Calculated properties

Q: What does r2SCAN+rVV10 give for a single Co adatom on Cu(111) with Sb in a quarter of its top layer (remark: the added element's arrangement is assumed)?
A: The d_min(adatom–Cu) at the lowest-energy adsorption site is 2.41 angstrom, the h_ad at the global-minimum site (zero at the clean surface's outermost atom) is 1.08 angstrom, the Bader charge at the most stable site is 0.29 e and the absolute Hirshfeld spin moment of the adatom at its most stable site is 2.04 μ_B.